First-principles data

Crystal & Symmetry & Case & Method & Result \\
\hline
IrSbP (001) surface & P21/c & terminated by Sb over P & r²SCAN & vertical relaxation of surface antimony (negative towards the centre of the slab) -0.07 angstrom \\
Nb-Ru-Pt-Sn compound Nb2RuPtSn2 & I-42d & (110) surface plane, terminated by Nb2RuPtSn2 over Nb2RuPtSn2 & r²SCAN & vertical relaxation of surface niobium (negative towards the centre of the slab) -0.15 angstrom; vertical relaxation of surface tin (negative towards the centre of the slab) 0.22 angstrom; vertical relaxation of surface platinum (negative towards the centre of the slab) -0.14 angstrom; vertical relaxation of surface ruthenium (negative towards the centre of the slab) -0.14 angstrom \\
NiNb2O6 & Pbcn & (110) surface, ending in O over O and NiNb & r2SCAN+U & vertical relaxation of surface oxygen (negative towards the centre of the slab) 0.06 angstrom \\
ZrGe2O6 (110) surface & C2/c & terminated by GeO2 over O & r²SCAN & vertical relaxation of surface germanium (negative towards the centre of the slab) 0.01 angstrom \\
Y-Cu-Sn compound YCu2Sn2 & P4/nmm & (102) surface plane, terminated by Cu over Y & r²SCAN & vertical relaxation of surface copper (negative towards the centre of the slab) -0.87 angstrom \\
CuSbS3 (11-20) surface & R-3 & terminated by S over 2 S and Cu2Sb2 & r2SCAN+rVV10 & vertical relaxation of surface sulfur (negative towards the centre of the slab) 0.00 angstrom \\
yttrium silver selenide (YAgSe2) & P-421m & (001) surface plane, terminated by 2 Se over Y & r²SCAN & vertical relaxation of surface selenium (negative towards the centre of the slab) 0.08 angstrom \\
yttrium bismuth oxide (YBiO3) & Pnma & (001) surface plane, terminated by 2 O over O & r²SCAN & vertical relaxation of surface oxygen (negative towards the centre of the slab) -0.14 angstrom \\